Simulation summary

We ran r2SCAN on HSE06 geometries on an Ag(Si) center in 3C-carborundum (3C polytype, charge -2, spin 1/2, about C3v symmetry, nucleus: C with 4 Si at 1.87 to 1.91 Å, 2.9 Å from the atom with the most spin, mean of 3 alike) and found that its net spin on the atom (in its Voronoi cell) is 0.033 electrons.